## FeGa3 (P42/mnm), Bi substituting for Fe, 1 in 8
r2SCAN results
remark: doubtful: the moment doesn't fit the electron count, so bands are partly filled on this k-mesh
calculated gap between filled and empty levels: 0.000 eV

## Ga5Al2P4Sb3 (No. 8), germanium replacing antimony (GeSb) (site 2 of 3), 1 of 9 replaced
r2SCAN+D3(BJ)-ATM results
calculated gap between filled and empty levels: 0.000 eV

## ScNi2B (scandium nickel boride) (No. 153), palladium replacing nickel (PdNi), 1 of 18 replaced
HSE06 results
calculated gap between filled and empty levels: 0.000 eV

## intermetallic BaAl (No. 166)
LDA results
calculated gap between filled and empty levels: 0.000 eV

## CsAu3S2 (cesium gold sulfide) (No. 164), phosphorus replacing sulfur (PS), 1 of 12 replaced
B3LYP results
calculated gap between filled and empty levels: 1.724 eV
net spin moment of the cell: 1 μB
largest spin moment on one atom: 0.266 μB

## ordered Zr0.6Ti0.4S2 (No. 2), phosphorus replacing sulfur (PS) (site 3 of 5), 1 of 20 replaced
rVV10 results
calculated gap between filled and empty levels: 0.000 eV

## Na2AgP (sodium silver phosphide) (No. 63), mercury replacing sodium (HgNa), 1 of 16 replaced
PBEsol results
calculated gap between filled and empty levels: 0.000 eV

## ordered In0.25Al0.75N (No. 4), carbon replacing nitrogen (CN) (site 1 of 4), 1 of 16 replaced
HISS results
calculated gap between filled and empty levels: 2.383 eV
net spin moment of the cell: 1 μB
largest spin moment on one atom: 0.483 μB